Calculated properties

Task: estimate the r²SCAN result for Sr(N3)2 (space group Fddd).
Answer: D_calc 2.73 g/cc, decomposition energy (negative if stable) 60 meV atom⁻¹ and cohesive energy 4.59 eV/atom
Experiment gives it a density of 2.73 g/cm³.